Computed values

When Cl substituting for Mo at the coincidence interface of tetragonal MoSi2(110) with TiN(001) (substituting for Mo 0.7 Å from the interface plane, one solute atom per 1.06 nm², matched at 6:12 surface cells, rotated by 1.7°, TiN strained by 2.7% and -3.8%) is calculated with r2SCAN meta-GGA (remark: not checked against measurements; an idealized interface, with no sites tried inside the TiN; the solute relaxes over 1 Å off that site), the energy change on moving the solute from a substitutional site in bulk MoSi2 to the segregation site is -2.89 eV.